PBEsol run on Pt4SiHf3 in Pm, monoclinic finished: volume = 17.4 Å³/atom
MACE-MPA-0 (machine-learned potential) run on Sr2MgReS6 in I4/m (remark: doubtful: it relaxed to a cell whose proportions differ from the given one's by over 8%) finished: volume = 21.7 Å³/atom
LDA run on La2Co3Cu3 in Pmmm, +1.2% biaxial strain in the (001) plane finished: volume = 14.7 Å³/atom
PBE run on NiAgCu2 in P2/m, monoclinic finished: volume = 13.2 Å³/atom